DFT results

Si (P42/mnm) by LDA => relative energy E<sub>rel</sub> (reference: P43212 structure) 19.23 meV atom⁻¹